Simulation summary

crystal & space group & method & result \\
\hline
In2S2Te & I41md & PBEsol & elastic constant C44 11.64 GPa; highest Γ-point phonon frequency of the simulation cell 335.3 cm⁻¹; isotropic Poisson ratio (VRH) 0.235; polycrystalline longitudinal elastic wave velocity vl 2.605 km/s; polycrystalline transverse sound velocity 1.534 km/s; θD from the mean sound velocity 160.9 K \\
Hf2TiSb & P4/mmm & PET-OMat-S (machine-learned potential) & elastic constant C44 57.56 GPa; isotropic Poisson ratio (VRH) 0.307; polycrystalline longitudinal elastic wave velocity vl 4.104 km/s; polycrystalline transverse sound velocity 2.166 km/s; θD from the mean sound velocity 262.4 K \\
Au3AgZn4 & R-3m, #166 & PET-OMat-S (machine-learned potential) & elastic constant C44 15.93 GPa; isotropic Poisson ratio (VRH) 0.416; polycrystalline longitudinal elastic wave velocity vl 3.204 km/s; polycrystalline transverse sound velocity 1.213 km/s; θD from the mean sound velocity 162.1 K \\
IrNi & P4/mmm & PET-OMAD-S (machine-learned potential) & elastic constant C44 180.6 GPa; isotropic Poisson ratio (VRH) 0.286; polycrystalline longitudinal elastic wave velocity vl 5.263 km/s; polycrystalline transverse sound velocity 2.881 km/s; θD from the mean sound velocity 414.6 K \\
V5RhAl2 & P-4m2, #115 & MACE-MPA-0 (machine-learned potential) & elastic constant C44 47.86 GPa; isotropic Poisson ratio (VRH) 0.312; polycrystalline longitudinal elastic wave velocity vl 6.023 km/s; polycrystalline transverse sound velocity 3.147 km/s; θD from the mean sound velocity 437.2 K \\
RbRhS2 & R-3m, #166 & PET-MAD-S 1.6 (machine-learned potential) & elastic constant C44 38.52 GPa; isotropic Poisson ratio (VRH) 0.266; polycrystalline longitudinal elastic wave velocity vl 4.958 km/s; polycrystalline transverse sound velocity 2.800 km/s; θD from the mean sound velocity 335.9 K \\
InAl4P3As2 & I-4m2, #119 & PET-MAD-S 1.6 (machine-learned potential) & elastic constant C44 52.90 GPa; isotropic Poisson ratio (VRH) 0.261; empirically estimated Vickers hardness 6.159 GPa; polycrystalline longitudinal elastic wave velocity vl 6.050 km/s; polycrystalline transverse sound velocity 3.440 km/s; θD from the mean sound velocity 403.7 K \\
LaPd2Sn & R-3m & PET-OMat-S (machine-learned potential) & elastic constant C44 21.12 GPa; isotropic Poisson ratio (VRH) 0.338; polycrystalline longitudinal elastic wave velocity vl 3.689 km/s; polycrystalline transverse sound velocity 1.827 km/s; θD from the mean sound velocity 215.4 K \\